Simulation summary

We ran r2SCAN meta-GGA on Pt3Rh [Pm-3m] (at 2 GPa) and found that its density of states within about 0.2 eV of the Fermi level is 1.725 states/eV per atom. We ran DFT (PBEsol) on FeNi₄Ge₃ [P4/mmm, no. 123] and found that its density of states within about 0.2 eV of the Fermi level is 0.666 states/eV per atom, its spin polarisation near the Fermi level is -27.47 % and its largest spin moment on one atom is 2.697 μB. When ordered LiIn₀.₇₅Ga₀.₂₅ [P4/mmm, no. 123] (fixed Mg₄In₃Ga cell) is calculated with optB86b-vdW, the density of states within about 0.2 eV of the Fermi level is 0.360 states/eV per atom. We ran LDA (VWN) on Sn₃Ge₂C [I4̄m2, no. 119] (uniaxial strain ∥ [001]: +2%) and found that its density of states within about 0.2 eV of the Fermi level is 0.172 states/eV per atom. When Ti2TaS5Se [P3m1] (at 3 GPa) is calculated with r2SCAN+rVV10, the density of states within about 0.2 eV of the Fermi level is 0.304 states/eV per atom. When LaCoSi [I4₁md, no. 109] (fixed LaPdSi cell) is calculated with HSE06 hybrid DFT, the density of states within about 0.2 eV of the Fermi level is 0.595 states/eV per atom. We ran DFT (PBEsol) on Ca₃Mg [Pm3̄m, no. 221] and found that its density of states within about 0.2 eV of the Fermi level is 1.231 states/eV per atom. When D022 VPt3 [I4/mmm] (+1.5% uniaxial strain along [110], other dimensions held) is calculated with DFT (PBEsol), the density of states within about 0.2 eV of the Fermi level is 0.949 states/eV per atom, the mean Fermi velocity is 2.994 10⁵ m/s, the spin polarisation near the Fermi level is 27.23 %, the largest spin moment on one atom is 0.519 μB, the energy relative to the unstrained cell is 4.748 meV/atom and the uniaxial stress, positive in tension is 6.812 GPa. Measurements on unstrained VPt3 (phase not stated) find an ordered moment of 1 μB (for V, 1.7 K, atomically ordered).